Simulation summary

crystal; symmetry; case; theory; remark; result
titanium cobalt germanide (TiCoGe); P6_3mc, hexagonal; -; vdW-DF3-opt1; -; density of states within about 0.2 eV of the Fermi energy 0.988 states/eV per atom
vanadium carbide (V3C); Pmmn, orthorhombic; -; HISS; -; density of states within about 0.2 eV of the Fermi energy 0.347 states/eV per atom
C14 Ni3Nb2Si(10-10) slab; -; film thickness 4.2 Å; GGA-PBEsol; -; density of states within about 0.2 eV of the Fermi energy 1.306 states/eV per atom
Sc3Ru2NiSn3 intermetallic; -; (10-10)-oriented film, ~13 Å thick, indexed on the ordered crystal's axes, outermost Sc replaced by Hf; GGA-PBEsol; -; density of states within about 0.2 eV of the Fermi energy 0.640 states/eV per atom
lanthanum nickel silicide (La3NiSi3); Imm2, orthorhombic; (010) surface plane, film thickness 8.7 Å; r2SCAN+rVV10; -; density of states within about 0.2 eV of the Fermi energy 0.949 states/eV per atom
MnFe7 intermetallic; I4/mmm, tetragonal; (100) surface plane, film thickness 9.9 Å; HISS; -; "density of states within about 0.2 eV of the Fermi energy 0.208 states/eV per atom; spin polarization near the Fermi level -3.97 %; maximum local spin moment 4.061 μ_B"
ordered Ba0.5Ca0.5AgZn(11-20) slab; P-3m1, trigonal; film thickness 4.7 Å; HSEsol+SOC; doubtful; density of states within about 0.2 eV of the Fermi energy 0.681 states/eV per atom
RhNi4; I4/m; (101) surface, 9.0 Å film; r2SCAN+rVV10; -; "density of states within about 0.2 eV of the Fermi energy 1.100 states/eV per atom; spin polarization near the Fermi level -74.23 %; maximum local spin moment 1.013 μ_B"
Y5Cu4Ga; P4/mmm; (110) surface, 7.3 Å film; GGA-PBEsol; -; density of states within about 0.2 eV of the Fermi energy 0.863 states/eV per atom
Ca2Zn3 intermetallic; P4/mbm, tetragonal; -; OFR2; doubtful; density of states within about 0.2 eV of the Fermi energy 0.638 states/eV per atom
ordered LaAs0.5Sb0.5(110) slab; P4/mmm, tetragonal; film thickness 15.7 Å; r2SCAN+D3(BJ)-ATM; -; density of states within about 0.2 eV of the Fermi energy 0.059 states/eV per atom
tantalum niobium nitride (TaNbN); P2_1/m, monoclinic; (001) surface plane, film thickness 10.8 Å; r2SCAN meta-GGA; -; density of states within about 0.2 eV of the Fermi energy 0.691 states/eV per atom
Pd(0001) slab; R-3m, rhombohedral; film thickness 4.5 Å; MS1; -; density of states within about 0.2 eV of the Fermi energy 1.805 states/eV per atom
Ir2ZnGa intermetallic; P4/mmm, tetragonal; (110) surface plane, film thickness 12.7 Å; GGA-PBEsol; doubtful; density of states within about 0.2 eV of the Fermi energy 0.620 states/eV per atom
nickel zinc germanide (Ni2Zn2Ge); P-3m1, trigonal; (10-10) surface plane, film thickness 13.6 Å; BEEF-vdW; -; density of states within about 0.2 eV of the Fermi energy 0.452 states/eV per atom
Fe3CoNi intermetallic; -; (11-20)-oriented film, thickness ~7 Å, Ru replacing the outermost Fe atoms; WC; -; "density of states within about 0.2 eV of the Fermi energy 1.518 states/eV per atom; spin polarization near the Fermi level -9.08 %; maximum local spin moment 2.395 μ_B"
HfZrAuAg; P4mm; (110) surface, 7.3 Å film; r2SCAN meta-GGA; -; density of states within about 0.2 eV of the Fermi energy 0.793 states/eV per atom
palladium vanadium telluride (PdV2Te6); C2/m, monoclinic; -; HSE06+D3(BJ); -; "density of states within about 0.2 eV of the Fermi energy 0.324 states/eV per atom; spin polarization near the Fermi level 16.47 %; maximum local spin moment 2.063 μ_B"
PdAg intermetallic; P-6m2, hexagonal; (11-20) surface plane, film thickness 5.6 Å; GGA-PBEsol; -; density of states within about 0.2 eV of the Fermi energy 0.720 states/eV per atom
Ag2GaAl4 intermetallic; R-3m, rhombohedral; (11-20) surface plane, film thickness 7.5 Å; HSE06 hybrid DFT; doubtful; density of states within about 0.2 eV of the Fermi energy 0.246 states/eV per atom
In3Se4; R-3m; -; PBEsol+D3(BJ); -; density of states within about 0.2 eV of the Fermi energy 0.168 states/eV per atom
Ti2Ni2Al; P4/mbm; (100) surface, 6.7 Å film; HSE06 hybrid DFT; -; density of states within about 0.2 eV of the Fermi energy 0.650 states/eV per atom
Ti3Ni3GeSi2; -; (10-10) film, about 10 Å thick (on the ordered crystal's own axes); HISS; -; density of states within about 0.2 eV of the Fermi energy 0.344 states/eV per atom
SrPtAuAl5 intermetallic; Imm2, orthorhombic; (100) surface plane, film thickness 8.2 Å; HSE06 hybrid DFT; doubtful; density of states within about 0.2 eV of the Fermi energy 0.435 states/eV per atom